{"formula": "bixbyite yttrium oxide", "case": "Zr replacing Y (Zr(Y)), on the Y site with 6 O neighbours at a mean 2.28 Å, net spin 1 μB at charge 0 and 0 μB at charge -1, in a metastable form at charge -1", "xc": "HSE06 + one-dimensional multiphonon theory", "remark": "a lower electronic state was found; such values missed their lab check badly, and real capture can be far faster", "electron trapping cross-section at room temperature, direct multiphonon mechanism, trap charge 0 before capture [cm²]": 1.7e-16, "electron trapping cross-section at 150 K, direct multiphonon mechanism, trap charge 0 before capture [cm²]": 1.3e-17, "electron trapping cross-section at 450 K, direct multiphonon mechanism, trap charge 0 before capture [cm²]": 5.4e-16, "electron trapping coefficient at room temperature via direct multiphonon emission, trap charge state 0 prior to capture [cm³/s]": 2.7e-09, "Eσ for electron capture near 300 K, initial charge state q = 0 [eV]": 0.09}
{"formula": "amorphous indium gallium oxide with an atomic In:Ga ratio of 2:1", "case": "O atom (bonded to 2 In and 2 Ga; 3.12 Å from the defect) at an O vacancy (charge 0; the missing O was bonded to 2 In and 2 Ga; nearest metals In at 1.7 Å, Ga at 1.7 Å, In at 2.1 Å, Ga at 2.9 Å and Ga at 3.6 Å)", "xc": "r²SCAN", "remark": "such values missed their lab check; a learned potential made the glass; includes a lasting rearrangement of the glass", "¹⁷O quadrupolar coupling constant C_Q [MHz]": 1.81, "asymmetry parameter of the nuclear quadrupole interaction": 0.51}
{"formula": "otherwise H-saturated Ge(111)", "case": "reaction I* + H* → HI(g) (recombinative desorption) at two neighbouring top atoms (Ge-I and Ge-H), 1.25 nm² cell", "xc": "r2SCAN+rVV10", "difference in zero-point energy between the separated products and the reactant state (products minus reactant) [eV]": -0.09}
{"formula": "aqueous cleavage of the Si-O bond of SiH(SiH3)2-OH (a cluster model of silicon) by F⁻", "case": "3 further explicit waters, etchant at 1 mol/L, associative path", "xc": "LC-ωPBE-D3(BJ)/SMD//B3LYP-D4", "remark": "this method missed its lab check", "ΔG(separated reactants → product complex) at 25 °C [kJ/mol]": 94.6}
{"formula": "single adatom of W at a step of type A (square microfacet) on Ir(111)", "xc": "r2SCAN+rVV10", "remark": "this method missed its lab check on metal adatoms", "step-foot adsorption energy, E_ads = E(slab+atom) − E(slab) − E(atom) [eV]": -8.473}
{"formula": "monoclinic hafnium oxide", "case": "Ca–Ta defect pair (Ca(Hf)–Ta(Hf)), charge -2, spin 1/2, about C1 symmetry", "xc": "DD-PBE0 on HSE06 geometries", "total calcium spin population [electrons]": 0.00, "total hafnium spin population [electrons]": 0.09, "total oxygen spin population [electrons]": 0.26, "total tantalum spin population [electrons]": 0.66}
{"formula": "AlMo3", "sg": "Pm-3n, cubic", "case": "Os diffusion by exchange with a vacancy, on Mo's site, paired with a vacancy of Mo", "xc": "optB86b-vdW on r2SCAN geometries", "remark": "not checked against measurements", "solute–vacancy binding energy (positive = attractive) [eV]": 0.33}
{"formula": "silicon", "sg": "Fd-3m, cubic", "case": "Zn substituting for Si at the 30° Shockley partial, Burgers vector 1/6⟨112⟩, line along ⟨110⟩, glide plane (111), core structure: glide set, with its core atoms paired along the line, one defect per 15.4 Å of line", "xc": "r²SCAN", "dNN(Zn), bulk, q = -1 [Å]": 2.34, "Löwdin charge of Zn in the bulk, charge state -1 [e]": 1.25, "Hirshfeld magnetic moment of Zn in the bulk in charge state -1 [μ_B]": 0.12}
{"formula": "silicon carbide", "sg": "F-43m, cubic", "case": "interstitial C at the C core of the 90° Shockley partial, Burgers vector 1/6⟨112⟩, line along ⟨110⟩, glide plane (111), core structure: glide set, with the double-period reconstruction, one defect per 12.3 Å of line", "xc": "r²SCAN", "remark": "this method missed its lab check in Si", "dislocation binding energy with the Fermi level at the middle of the band gap, positive if attractive, defect charge +1 in the bulk and 0 at the dislocation core [eV]": 5.14, "defect–dislocation binding energy for q = +1, positive for attraction [eV]": 4.79, "defect–dislocation binding energy for q = 0, positive for attraction [eV]": 5.59}
{"formula": "SiH3Cl on Si-terminated MnP-type RhSi(011) (cell axes b < a < c) pre-covered with 15.2 F/nm²", "case": "1.58 nm² cell", "xc": "optB88-vdW//rev-vdW-DF2", "remark": "the same calculation in rev-vdW-DF2 missed its lab check on clean surfaces; the surface itself rearranges; the layer rearranges into a lower form than its reference; an adsorbed state may be short-lived; the layer has a lower arrangement that the search missed; may include a further rebuilding of the surface; the layer is metastable; the clean surface was searched harder than the layer; it binds differently on the clean surface", "shift in adsorption energy vs. the clean surface (positive if weaker) [eV]": 0.19}
{"formula": "β-ZrF4 (100) facet", "case": "reaction Zr* + F* + CH3COOH(g) → Zr(CH3COO)* + HF(g) at a top Zr atom (originally bonded to 6 F), 1.54 nm² cell", "xc": "rev-vdW-DF2//r2SCAN+rVV10", "remark": "not checked against measurements", "ligand-uptake reaction energy [eV]": -0.52}
{"formula": "hafnium silicate", "sg": "I4_1/amd, tetragonal", "case": "Sb replacing Hf (Sb(Hf)), charge 0, spin 1/2, about D2d symmetry, nucleus: Si with 4 O at 1.62 Å, 3.01 Å from the atom with the most spin, mean of 2 alike", "xc": "DD-PBE0 on HSE06 geometries", "remark": "this charge is never the stable one; the isotropic part lacks core polarization", "A_iso(²⁹Si) [MHz]": 4.20, "b(²⁹Si) (A∥ = a + 2b) [MHz]": -0.64}
{"formula": "bare Pt(111)", "case": "C atom (in CO; bonded to O, and to 3 Pt of the surface; one of 2 alike) of the adsorbed product of the step Co(C5H5)(CO)* → Co(C5H5)* + CO* (earlier: CoCp(CO)2 dissociates at its bond to CO), coverage 0.94 per nm²", "xc": "r2SCAN+rVV10", "remark": "the program warned about the relaxation's electronic state; the product may have lower forms", "C–O bond length [Å]": 1.19, "minimum adsorbate–substrate bond length d(C–Pt) [Å]": 2.08, "d_max(C–Pt) to the surface [Å]": 2.09, "height h above the top non-H atom of the adsorbate-free slab [Å]": 1.4}
{"formula": "a shorted capacitor of polar (Pca21) Hf0.5Zr0.5O2 (001) between Ti-ended TiN(111) electrodes", "case": "8 cation planes thick, ordered alloy, rock-salt TiN strained to fit the film, abrupt single-domain model, polarization counted from cubic fluorite, polarized from bottom to top, with one added O atom between cation planes 6 and 7 from the bottom, one per 79 Å², neutral cell", "xc": "spin-polarized r2SCAN+rVV10 on geometries relaxed without spin", "remark": "not checked against measurements; the film became distorted at an interface", "formation energy of the added O, relative to O2 at 0 K, uncorrected [eV]": -4.93}
{"formula": "SiH4(ad) → SiH3(ad) + H(ad) on Ni/Si-terminated NiSi(111) precovered with CH2CHCH2 at 1.7 × 10¹⁴ cm⁻²", "case": "1.16 nm² cell", "xc": "r2SCAN+rVV10//rev-vdW-DF2", "remark": "the same calculation in rev-vdW-DF2 missed its lab check on clean surfaces' barriers; it binds differently on the clean surface; the clean surface's value is doubtful", "ETS(covered) − ETS(clean), both relative to the gas phase [eV]": -0.18}
{"formula": "aqueous conversion of [VCl5(H2O)]⁻ (octahedral, doublet) to [VCl5]⁻ (trigonal bipyramidal, doublet)", "case": "balanced by liquid water", "xc": "ωB97M-V/SMD//B3LYP-D4 with no outer waters", "remark": "not checked against measurements", "standard ΔG at 25 °C [kJ/mol]": 8.1}
{"formula": "titanium", "sg": "P6_3/mmc, hexagonal", "case": "N(i) migration, in the slowest direction, along [001]", "xc": "r2SCAN + harmonic transition-state theory", "remark": "this method missed its lab check on diffusivities", "log10 diffusivity (m²/s, T = 100 °C)": -39.3, "log10 diffusivity (m²/s, T = 400 °C)": -24.4, "log10 diffusivity (m²/s, T = 800 °C)": -17.5, "apparent activation energy of the diffusion coefficient at 400 °C [eV]": 2.48, "common logarithm of the diffusion frequency factor D₀ in m²/s at 400 °C": -5.9}
{"formula": "M-phase (P21/c) Hf0.5Zr0.5O2 (-111) film with 6 layers of metal ions and vacuum on both sides", "case": "Hf and Zr in alternate planes, with 2 H2O taken up on each face, doped with 1 Si for Hf per 44 Å² cell, dopants in the outermost cation layer at the face with the higher vacuum level before doping", "xc": "PBEsol on r2SCAN+rVV10 geometries", "remark": "the same calculation in r2SCAN+rVV10 missed its lab check; includes a lasting rearrangement of the host", "Si segregation energy relative to the slab centre (negative if favourable) [eV per Si]": -1.343}
{"formula": "A-lanthanum oxide", "case": "F–Zr defect pair (F(O)–Zr(La)), charge -1, spin 1/2, on the O site with 6 La at a mean 2.73 Å, about C1 symmetry, nucleus: La with 7 O at 2.40 to 3.01 Å, 3.74 Å from the atom with the most spin", "xc": "r2SCAN on HSE06 geometries", "remark": "the cell is far too small for this state; the isotropic part lacks core polarization", "¹³⁹La Fermi contact hyperfine coupling [MHz]": 23.1, "b(¹³⁹La) (A∥ = a_iso + 2b) [MHz]": 8.24}
{"formula": "product complex of the vapor-phase ligand redistribution SnCl2 + AlI3 → SnClI + AlClI2", "case": "singlet", "xc": "PW6B95-D3(BJ)//ωB97X-D3(BJ)", "remark": "not checked against measurements", "relative enthalpy ΔH at 298 K (isolated reactants taken as zero) [kJ/mol]": -157.1}
{"formula": "Al2Se3 bilayer (α-In2Se3 type) with the upper layer fourfold side up on the lower layer fourfold side down, sliding from AbBcA BaCcB to AbBcA CbAaC", "case": "sites lettered from the bottom, anions in capitals", "xc": "rev-vdW-DF2", "remark": "not checked against measurements; sensitive to the choice of valence shells", "interlayer adhesion energy [meV/Å^2]": 17.26, "peak shear stress between the layers [MPa]": 290}
{"formula": "3C polytype of SiC (F-43m) with manganese substituting for 3.12% of the carbon at a dopant density of 1.5×10²¹ cm⁻³", "case": "periodic array of neutral dopants, at the undoped r2SCAN lattice, site symmetry m, no spin-orbit coupling", "xc": "TASK on r2SCAN geometries", "remark": "not checked against measurements; another form is close in energy, and other methods may prefer it; other states lie between the host-like edges", "calculated doping-induced change in the separation of the host-like conduction and valence band edges [eV]": 0.423}
{"formula": "otherwise adsorbate-free InP(110) surface", "case": "reaction CH3* + H* → CH4(g) (recombinative desorption) at two bonded surface atoms (In-CH3 and P-H), 1.47 nm² cell", "xc": "rev-vdW-DF2//r2SCAN+rVV10", "remark": "not checked against measurements", "overall reaction energy, products separated [eV]": -0.16, "ΔE(ads. products), pre-desorption reaction energy [eV]": -0.33, "energy of desorption of the gaseous product [eV]": 0.16}
{"formula": "reaction 2 NiCp2(g) + 13/4 [AlH(CH3)2]2(g) → Ni2Al3(s) + 7/2 Al(CH3)3(g) + 4 CpH(g) + 5/2 CH4(g)", "xc": "RPBE//rev-vdW-DF2", "remark": "this method missed its lab check, putting depositions too far uphill", "ZPE-uncorrected reaction energy (electronic energies only) [eV]": -4.90, "reaction free energy at 200 °C with each gas at 1 bar [eV]": -7.72, "reaction free energy at 300 °C with each gas at 1 bar [eV]": -8.35, "reaction free energy at 400 °C with each gas at 1 bar [eV]": -8.96}